| Formula | Space group | Theory | Result |
|---|---|---|---|
| Cd4Ge5HLiO15 | P-1 | r²SCAN | 2p orbital population per O atom (occupied states) 5.1; mean energy of the filled oxygen 2p states measured from the valence band edge -2.44 eV; 1s orbital population per H atom (occupied states) 0.3; mean energy of the filled hydrogen 1s states measured from the valence band edge -6.48 eV |
| B2Co5InMg2 | P4/mbm | r²SCAN | 3d orbital population per Co atom (occupied states) 8.0; occupied Co 3d band center relative to the Fermi level -1.62 eV; 5s orbital population per In atom (occupied states) 1.2; occupied In 5s band center relative to the Fermi level -6.52 eV; 5p orbital population per In atom (occupied states) 2.7; occupied In 5p band center relative to the Fermi level -3.45 eV |
| TlAgBeF4 | P21/m | r²SCAN | 2p orbital population per F atom (occupied states) 5.6; mean energy of the filled fluorine 2p states measured from the valence band edge -3.51 eV |
| BiInPt2 | P-6m2 | r²SCAN | 5d orbital population per Pt atom (occupied states) 9.0; occupied Pt 5d band center relative to the Fermi level -3.33 eV; 5s orbital population per In atom (occupied states) 1.3; occupied In 5s band center relative to the Fermi level -5.84 eV; 5p orbital population per In atom (occupied states) 1.9; occupied In 5p band center relative to the Fermi level -3.54 eV |
| CK2O7PV | P2_1/m | r2SCAN+U | 3p orbital population per K atom (occupied states) 6.0; mean energy of the filled potassium 3p states measured from the valence band edge -12.84 eV; 3d orbital population per V atom (occupied states) 3.1; mean energy of the filled vanadium 3d states measured from the valence band edge -2.12 eV; 2p orbital population per C atom (occupied states) 1.4; mean energy of the filled carbon 2p states measured from the valence band edge -6.97 eV |
| Ag3Cl7In | Cm | r2SCAN+rVV10 | 4d orbital population per Ag atom (occupied states) 9.8; occupied Ag 4d band center relative to the Fermi level -2.52 eV; 5s orbital population per In atom (occupied states) 0.8; occupied In 5s band center relative to the Fermi level -7.28 eV; 5p orbital population per In atom (occupied states) 1.4; 3p orbital population per Cl atom (occupied states) 5.5 |
| Cm2PoS2 | P-3m1 | r2SCAN+rVV10 | per-atom curium 6d orbital population (occupied states) 1.9; per-atom curium 5f orbital population (occupied states) 7.1; ε_5f − E_VBM (Cm, occupied states) -2.92 eV; 6p orbital population per Po atom (occupied states) 4.5; mean energy of the filled polonium 6p states measured from the valence band edge -1.48 eV; 3p orbital population per S atom (occupied states) 4.6 |
| AsCa4I5 | C2/m | r2SCAN+rVV10 | 4s orbital population per As atom (occupied states) 1.8; mean energy of the filled arsenic 4s states measured from the valence band edge -8.90 eV; 4p orbital population per As atom (occupied states) 5.1; mean energy of the filled arsenic 4p states measured from the valence band edge -0.65 eV; 5p orbital population per I atom (occupied states) 5.7; mean energy of the filled iodine 5p states measured from the valence band edge -2.67 eV |
| C22H4F8O2 | P-1 | r2SCAN+rVV10 | 2p orbital population per C atom (occupied states) 2.5; mean energy of the filled carbon 2p states measured from the valence band edge -5.49 eV; 1s orbital population per H atom (occupied states) 0.7; mean energy of the filled hydrogen 1s states measured from the valence band edge -5.96 eV; 2p orbital population per O atom (occupied states) 4.6; mean energy of the filled oxygen 2p states measured from the valence band edge -3.15 eV |
| Fe6Ge6Sc | P6/mmm | r²SCAN | 3d orbital population per Sc atom (occupied states) 2.1; occupied Sc 3d band center relative to the Fermi level -2.50 eV; 3d orbital population per Fe atom (occupied states) 6.8; occupied Fe 3d band center relative to the Fermi level -2.97 eV; 4s orbital population per Ge atom (occupied states) 1.5; occupied Ge 4s band center relative to the Fermi level -9.41 eV |
| O8PmSe2Tl | C2/m | r²SCAN | 4p orbital population per Se atom (occupied states) 1.4; mean energy of the filled selenium 4p states measured from the valence band edge -5.30 eV; 2p orbital population per O atom (occupied states) 4.8; mean energy of the filled oxygen 2p states measured from the valence band edge -2.16 eV |
| dicopper sulfate (Cu2SO4) | C2/c | r²SCAN | 3d orbital population per Cu atom (occupied states) 9.7; mean energy of the filled copper 3d states measured from the valence band edge -1.33 eV; 3p orbital population per S atom (occupied states) 1.3; mean energy of the filled sulfur 3p states measured from the valence band edge -9.53 eV; 2p orbital population per O atom (occupied states) 4.7; mean energy of the filled oxygen 2p states measured from the valence band edge -6.21 eV |